[DFT-PBEsol] orthorhombic BaO6SnSrTi (Pmmm, #47): density = 6.226 g/cm3, ⟨dNN⟩ = 2.148 Å, a-axis lattice constant = 4.030 Å, b lattice parameter = 5.669 Å, cell length c = 5.691 Å, average distance between Ti and its 6 nearest neighbours = 1.975 Å
[RPBE] orthorhombic AlAs3GaIn (Pmm2, #25), Zn incorporated on the Al sublattice (ZnAl) (site 2 of 2), 12.5% Zn: calculated width of the largest electronic gap close to EF = 0.624 eV, calculated HOMO-LUMO gap = 0.000 eV
[PET-MAD-S 1.6 (machine-learned potential)] SeTe3Zr2, atomically thin sheet: enthalpy of formation = -1.18 eV/atom
[DFT-PBEsol] cubic Cl6KRbTi (F-43m, #216): volume = 26.3 Å³ per atom
[WC] α-quartz GeO2 (P3121), Ga substituting for Ge, 16.7% Ga: net magnetic moment of the simulation cell (spin only) = 1 Bohr magnetons
[DFT-PBEsol] Cu3In2AlO6 (C2/m), (100) surface, 21.1 Å film: electron affinity = 5.53 eV
[DFT-PBEsol] Cd2HgZnS4 (P3m1), neutral Cd-on-Zn antisite, 32-atom cell: mean radial shift ⟨Δr⟩ of the defect's first neighbours (negative if inward) = 0.137 Å, displacement d_max of the most displaced host atom = 0.153 Å
[PBE+D3(BJ)] monoclinic GeN4Si2(010) (P21/m, #11), 5.9 Å film: IP = 6.05 eV
[MACE-MPA-0 (machine-learned potential)] rhombohedral C2TaZr (R-3m, #166), neutral Ta vacancy (VTa), 28-atom cell, from the pure elements: E_f = 6.16 eV
[DFT-r2SCAN] trigonal Cd3Mg3SeTe5 (P3m1, #156), Ga incorporated on the Mg sublattice (GaMg) (site 2 of 3), 1 in 9 (remark: doubtful): net magnetic moment of the simulation cell (spin only) = 0.333 Bohr magnetons, highest spin magnetic moment among all atomic sites = 0.084 Bohr magnetons
[PET-OMAD-S (machine-learned potential)] hexagonal hafnium nitride(10-10) (P63/mmc, #194), 10.9 Å film: specific surface energy = 2.04 J/m^2
[PW91+U] rhombohedral CdS2Zn(11-20) (R3m, #160), 8.0 Å film (remark: doubtful: it includes the strain energy of another functional's geometry): specific surface energy = 0.33 J/m^2
[DFT-PBEsol] Ni2SiO4 (Fd-3m) (remark: doubtful): enthalpy of formation = -1.55 eV/atom; vs experiment: formation enthalpy = -328 kcal/mol (spinel, 298 K)
[DFT-PBEsol] ScGa2AlO6 (R3), Cd substituting for Ga (site 2 of 2), 1 in 8: ΔE_sub = 4.31 eV
[DFT-r2SCAN] 4Hb-tantalum diselenide (P63/mmc, #194), atomically thin sheet, 2 layers (remark: doubtful): workfunction = 5.53 eV
[DFT-PBE] tetragonal Al5AsP4(100) (I-4, #82), 4.4 Å film: IP = 5.48 eV
[DFT-PBEsol] tetragonal Cu2GaInSe4 (I-4, #82): a-axis lattice constant = 5.663 Å, cell length c = 11.33 Å
[Stillinger-Weber (force field)] beta-mercury sulfide: VRH shear modulus G = 24.21 GPa, Hill-averaged Young's modulus = 64.98 GPa, single-crystal elastic constant C11 = 92.77 GPa, single-crystal elastic constant C12 = 56.49 GPa, single-crystal elastic constant C44 = 29.37 GPa, VRH Poisson's ratio = 0.342; vs experiment: C11 = 81.3 GPa (cubic), C12 = 62.2 GPa (cubic), C44 = 26.4 GPa (β, 300 K)
[DFT-r2SCAN] orthorhombic NbO5Ta (Pmc21, #26), neutral O interstitial (O_i), 28-atom cell, from the pure elements (remark: doubtful: it includes the strain energy of another functional's geometry): E_f = 1.35 eV
[PBE+D3] orthorhombic Ca3Hg4Sr3 (Amm2, #38), Al incorporated on the Hg sublattice (AlHg) (site 3 of 3), 12.5% Al: density of states within about 0.4 eV of the Fermi energy = 0.879 states/eV per atom
[DFT-PBE] trigonal Cd2Mg2SSe5Zn2 (P3m1, #156): hole eff. mass (directional harmonic avg.) = 0.370 m₀, mixing energy relative to Mg2Zn4SSe5 and Mg2Cd4SSe5 in the P3m1 structure = 18.77 meV atom⁻¹
[DFT-PBE] tetragonal CHfN3Ti3 (P4/mmm, #123), S incorporated on the N sublattice (SN) (next to 6 Ti), 1 in 12: a-axis lattice constant = 4.398 Å, cell length c = 4.435 Å, average nearest-neighbor distance at the 6-coordinate dopant site = 2.411 Å, ΔV/V (per-atom volumes) = 3.300 %
[SevenNet-0 (machine-learned potential)] monoclinic Al5Cu4Ni (C2/m, #12): enthalpy of formation = -0.32 eV/atom
[DFT-PBE] bismuth telluride, Sb incorporated on the Te sublattice (SbTe) (6-fold site) in a sheet, 1 in 21: ΔE_sub = 1.35 eV